KSb5S8 (Pc): calculated and measured properties

Band gap
- expt.: 1.82 eV (optical gap, crystalline)
- calculated, PBE0: 3.02 eV
- calculated, DFT-r2SCAN: 1.88 eV
- calculated, DFT-PBEsol: 1.32 eV
- calculated, DFT-HSE06: 2.20 eV
- calculated, optB86b-vdW: 1.42 eV
- calculated, HISS, on the r²SCAN+rVV10 structure: 2.47 eV
- calculated, HSEsol: 2.14 eV
- calculated, HSE06 with spin-orbit coupling, on the r²SCAN+rVV10 structure: 2.12 eV
- calculated, DFT (LDA): 1.26 eV
- calculated, MS2: 1.73 eV
- calculated, mBJ: 1.98 eV
- calculated, r²SCAN+D4: 1.82 eV
- calculated, DFT-PBE: 1.57 eV
- calculated, mTASK, on the r²SCAN+rVV10 structure: 2.41 eV